Simulation summary

GGA-PBEsol run on CdHg4Se5 (space group I-4) finished: volume = 29 Å³ per atom
r²SCAN run on MgLu3O (space group No. 221) finished: Poisson's ratio (Hill average) = 0.219, longitudinal speed of sound in a polycrystal = 4.122 km/s, transverse speed of sound in a polycrystal = 2.473 km/s, elastic Debye temperature = 297.2 K